{"formula": "amorphous GeO2", "case": "reaction Ge-O + HCl → Ge-Cl + H-O of one molecule with one Ge-O bond, at one 1.75 Å bond picked for a low transition state, with the attacked Ge bonded to 4 O, and the leaving O to 2 Ge at an angle of 128° to the bond, at the transition state", "xc": "r²SCAN+rVV10", "remark": "a learned potential made the glass; other bonds change too; the highest of 2 saddles; a higher saddle may lie on the way", "distance of the departing oxygen atom from the attacked germanium atom [angstrom]": 2.01, "d(Ge–Cl) between the attacked atom and the Cl from the molecule [angstrom]": 2.28, "distance of the transferred hydrogen atom from the molecule's chlorine atom [angstrom]": 2.53, "O(leaving)–H(transferred) distance [angstrom]": 0.99}